Computed values

aminated m-HfO2(001) slab carrying bridge-bonded NH2 (3.8 nm⁻²) and bridge-bonded OH (3.8 nm⁻²), HfCl4 adsorbed on a full inhibitor layer of butanethiol (bound by BuSH + NH2* → C4H9S* + NH3; 3.8 per nm²), less one molecule per cell,, supercell area of 1.06 nm² by transition-state theory on HSE06-D3(BJ)//r2SCAN+rVV10 (remark: not checked against measurements; the slab has a lower form; with estimated vibrations) → Arrhenius activation energy of molecular desorption at 250 °C 2.44 eV, log10 of the first-order rate constant for molecular desorption in s⁻¹ at 150 °C -11.2, log10 of the first-order rate constant for molecular desorption in s⁻¹ at 250 °C -5.6, log10 of the first-order rate constant for molecular desorption in s⁻¹ at 350 °C -1.9